Simulation summary

N5 Ta2 W3 (space group No. 38), +2% biaxial strain in (001), no Poisson relaxation by PET-OMat-S (machine-learned potential) => strain energy 21.71 meV/atom, average in-plane stress (σxx + σyy)/2 (tensile > 0) 15.51 GPa
F4 Gd3 S2 (space group No. 139), +3% strain applied along the [001] axis by PET-OMat-S (machine-learned potential) => strain energy 5.204 meV/atom, axial stress under uniaxial loading (tensile positive) 3.252 GPa
Ca2 N1 Sb1 Zn1 (space group No. 11), (100) plane strained biaxially by -0.5% by PET-OMAD-S (machine-learned potential) => strain energy 0.351 meV/atom, average in-plane stress (σxx + σyy)/2 (tensile > 0) -0.528 GPa
Ag4 S6 Se1 Te1 Tl4 (space group No. 1), +1.2% strain applied along the [001] axis by DFT (PBEsol) => strain energy 0.468 meV/atom, axial stress under uniaxial loading (tensile positive) 0.490 GPa
Sb2 Sr1 Zn2 (space group No. 164), [1-100] axis strained by +2.4%, remaining dimensions unchanged by PET-MAD-S 1.6 (machine-learned potential) => strain energy 4.294 meV/atom, axial stress under uniaxial loading (tensile positive) 2.047 GPa
N5 Nb3 Ta1 V1 (space group No. 8), (001) plane strained biaxially by +1% by r2SCAN meta-GGA => strain energy 4.257 meV/atom, average in-plane stress (σxx + σyy)/2 (tensile > 0) 6.742 GPa
Al1 As3 Ga3 P1 (space group No. 25), [100] axis strained by +3%, remaining dimensions unchanged by r2SCAN meta-GGA => strain energy 8.639 meV/atom, axial stress under uniaxial loading (tensile positive) 4.155 GPa
Sb2O3 (space group Pccn), -2.25% uniaxial strain along [001] by PET-MAD-S 1.6 (machine-learned potential) => strain energy 2.522 meV/atom, axial stress under uniaxial loading (tensile positive) -2.148 GPa
GaAlSe2 (space group I4/mcm), +1% biaxial strain in the (001) plane by PET-MAD-S 1.6 (machine-learned potential) => strain energy 0.843 meV/atom, average in-plane stress (σxx + σyy)/2 (tensile > 0) 0.552 GPa
In5GaAs2Sb4 (space group Cm), +0.5% biaxial strain in the (010) plane by optPBE-vdW => strain energy 0.389 meV/atom, average in-plane stress (σxx + σyy)/2 (tensile > 0) 0.393 GPa
Cr6 V7 (space group No. 166), (0001) plane strained biaxially by +3% by MACE-MPA-0 (machine-learned potential) => strain energy 18.67 meV/atom, average in-plane stress (σxx + σyy)/2 (tensile > 0) 7.438 GPa
MgCd3Se4 (space group C2/m), +1% uniaxial strain along [100] by r2SCAN meta-GGA => strain energy 0.551 meV/atom, axial stress under uniaxial loading (tensile positive) 0.901 GPa
Ge1 Mg6 O8 (space group No. 225), (001) plane strained biaxially by +0.8% by MACE-MPA-0 (machine-learned potential) => strain energy 0.986 meV/atom, average in-plane stress (σxx + σyy)/2 (tensile > 0) 1.900 GPa
CaCuZn2Se4 (space group I-42m), -1.2% uniaxial strain along [110] by DFT (PBEsol) => strain energy 0.124 meV/atom, axial stress under uniaxial loading (tensile positive) -0.199 GPa
As1 K3 P2 (space group No. 15), -0.8% strain applied along the [100] axis by DFT-LDA => strain energy -0.054 meV/atom, axial stress under uniaxial loading (tensile positive) 0.163 GPa
Ce2Ru2Al2C (space group C2/m), -1.5% uniaxial strain along [100] by SevenNet-0 (machine-learned potential) => strain energy 0.978 meV/atom, axial stress under uniaxial loading (tensile positive) -1.077 GPa
Mg3 O8 Si2 Sn1 (space group No. 12), (100) plane strained biaxially by +2% by SevenNet-0 (machine-learned potential) => strain energy 5.226 meV/atom, average in-plane stress (σxx + σyy)/2 (tensile > 0) 3.330 GPa
H6 Mg1 Sr2 (space group No. 164), +1% strain applied along the [11-20] axis by PET-MAD-S 1.6+D3(BJ) (machine-learned potential) => strain energy 0.324 meV/atom, axial stress under uniaxial loading (tensile positive) 0.876 GPa
MgSiO3 post-perovskite (space group Cmcm), +2.4% uniaxial strain along [100], other dimensions held by rigid-ion Morse (force field) => strain energy 7.505 meV/atom, axial stress under uniaxial loading (tensile positive) 11.12 GPa
K4 Pt2 Se1 Te3 (space group No. 8), (100) plane strained biaxially by +1.6% by MACE-MPA-0 (machine-learned potential) => strain energy 2.944 meV/atom, average in-plane stress (σxx + σyy)/2 (tensile > 0) 0.902 GPa
Al1 Au1 Cu1 In1 Te4 (space group No. 82), (110) plane strained biaxially by -0.8% by r2SCAN meta-GGA => strain energy 1.114 meV/atom, average in-plane stress (σxx + σyy)/2 (tensile > 0) -0.744 GPa
CdHg3S4 (space group R3m), +2.4% uniaxial strain along [11-20] by DFT (PBEsol) => strain energy 2.010 meV/atom, axial stress under uniaxial loading (tensile positive) 1.114 GPa
Ag2 S3 Si1 (space group No. 14), (001) plane strained biaxially by +1% by SevenNet-0 (machine-learned potential) => strain energy 0.444 meV/atom, average in-plane stress (σxx + σyy)/2 (tensile > 0) 0.257 GPa
As2 Be1 (space group No. 15), (001) plane strained biaxially by +1.6% by MACE-MPA-0 (machine-learned potential) => strain energy 3.446 meV/atom, average in-plane stress (σxx + σyy)/2 (tensile > 0) 1.738 GPa